Calculated properties

When MgSeO4 (Cmcm) is calculated with G0W0 with spin-orbit coupling, the calculated band gap is 7.05 eV.
We ran HSE06 on CuGaSi2As4 (I-4) and found that its calculated band gap is 1.10 eV.
We ran HSE06 on Be2SiS4 (P21, monoclinic) and found that its calculated band gap is 3.78 eV.
When Bi2SF4 (R-3m, rhombohedral) is calculated with HSE06+D3, the calculated band gap is 3.25 eV.
We ran HSE06 on monoclinic tungsten dioxide and found that its calculated band gap is 0.00 eV.
We ran r2SCAN+rVV10 on Po3Se4 (P2/c, monoclinic) and found that its calculated band gap is 0.00 eV.
We ran r2SCAN+rVV10 on GeOsS (P212121, orthorhombic) and found that its calculated band gap is 1.05 eV.
We ran DD-r2SCANH with spin-orbit coupling on BaPbV2O7 (Pc) and found that its calculated band gap is 5.25 eV.
We ran PBEsol on V4CAs3 (P63/mmc, hexagonal) and found that its calculated band gap is 0.00 eV.
When zinc-blende GaAs (F-43m) is calculated with HSE06+D3, the calculated band gap is 1.61 eV. Measurements on it find a band gap of 1.43 eV (zincblende).
We ran HSE06 on Hf2(O2)F6 (Cmmm, orthorhombic) and found that its calculated band gap is 4.40 eV.
We ran HSE06 on Tl2Si2O7 (C2/m, monoclinic) and found that its calculated band gap is 2.60 eV.
We ran DD-RSH-CAM with spin-orbit coupling on Li2SrPbV2O8 (P-4, tetragonal) and found that its calculated band gap is 5.64 eV.
When Hf8C4N3 (C2/m, monoclinic) is calculated with r2SCAN, the calculated band gap is 0.00 eV.
When zinc-blende indium(III) nitride is calculated with HSE06, the calculated band gap is 0.50 eV. When InN (F-43m) is measured, the band gap is 0.61 eV (zincblende, direct).
When Sr2Mg2As3 (C2/m) is calculated with r2SCAN+rVV10, the calculated band gap is 0.68 eV.